First-principles data

## monoclinic CaCdAs2 (space group P21/m, No. 11)
r2SCAN+rVV10 results
formation energy from the elements: -0.72 eV/atom

## tetragonal EuPd2Bi2 (space group P4/nmm, No. 129)
r2SCAN meta-GGA results
formation energy from the elements: -0.62 eV/atom

## rhombohedral Ca2Zn2HfN4 (space group R-3m, No. 166)
r2SCAN meta-GGA results
formation energy from the elements: -1.09 eV/atom

## orthorhombic LuAuAl (space group Pnma, No. 62)
r2SCAN meta-GGA results
formation energy from the elements: -0.84 eV/atom

## LaOsIrSi (space group Cmcm)
r2SCAN meta-GGA results
formation energy from the elements: -0.77 eV/atom

## tetragonal Mn3Ti3O8 (space group P43212, No. 96)
r2SCAN+U results
formation energy from the elements: -2.73 eV/atom

## orthorhombic Li2Mn2(SO4)3 (space group Fmm2, No. 42)
r2SCAN+U results
formation energy from the elements: -1.94 eV/atom

## tetragonal NaMn2SbTe (space group I41md, No. 109)
r2SCAN meta-GGA results
formation energy from the elements: -0.53 eV/atom

## hexagonal LiLaSi (space group P63/mmc, No. 194)
r2SCAN meta-GGA results
formation energy from the elements: -0.60 eV/atom

## tetragonal CsAuI2 (space group I4/mcm, No. 140)
DFT (PBE) results
formation energy from the elements: -0.86 eV/atom

## K2TeI6 (space group Fm-3m)
r2SCAN+rVV10 results
formation energy from the elements: -0.82 eV/atom

## cubic LiTl2GaF6 (space group Fm-3m, No. 225)
DFT (PBE) results
formation energy from the elements: -2.37 eV/atom

## AgSnF6 (space group I4/mmm)
r2SCAN meta-GGA results
formation energy from the elements: -2.14 eV/atom

## trigonal La4Mn (space group P-3m1, No. 164)
DFT (PBE) results
formation energy from the elements: 0.24 eV/atom

## monoclinic BiAu3O2Br2 (space group C2/m, No. 12)
r2SCAN+rVV10 results
formation energy from the elements: -0.34 eV/atom

## rhombohedral MgCo4P (space group R3m, No. 160)
r2SCAN meta-GGA results
formation energy from the elements: -0.11 eV/atom

## monoclinic Cr2VO6 (space group P21/c, No. 14)
r2SCAN+U results
formation energy from the elements: -2.24 eV/atom

## rhombohedral Bi2Mn2Se5 (space group R-3m, No. 166)
r2SCAN meta-GGA results
formation energy from the elements: -0.64 eV/atom

## monoclinic NiAuSnBi (space group P21/m, No. 11)
r2SCAN meta-GGA results
formation energy from the elements: -0.10 eV/atom

## orthorhombic LiCuGe (space group Cmcm, No. 63)
r2SCAN meta-GGA results
formation energy from the elements: -0.22 eV/atom

## monoclinic Li2Ca5B2N6 (space group P2/m, No. 10)
r2SCAN meta-GGA results
formation energy from the elements: -1.11 eV/atom

## orthorhombic Rb2OsTaO6 (space group Imma, No. 74)
r2SCAN meta-GGA results
formation energy from the elements: -2.09 eV/atom

## hexagonal MnNi3H (space group P63/mmc, No. 194)
r2SCAN meta-GGA results
formation energy from the elements: -0.14 eV/atom

## orthorhombic Ca5Mn3O8 (space group F222, No. 22)
r2SCAN+rVV10 results
formation energy from the elements: -2.74 eV/atom